First-principles data

formula & system & functional & remark & ¹⁷O NMR quadrupolar coupling parameter C_Q [MHz] \\
\hline
amorphous InGaZnO4 of low density (4.75 g/cm³) & O atom (bonded to 3 In and 1 Zn; 3.28 Å from the defect) at interstitial H (charge +1; as a hydroxyl; nearest metals In at 2.5 Å, In at 2.6 Å, In at 2.7 Å, Zn at 2.9 Å and Ga at 3.2 Å) & HSE06 on r2SCAN geometries & such values missed their lab check; a learned potential made the glass & 3.35 \\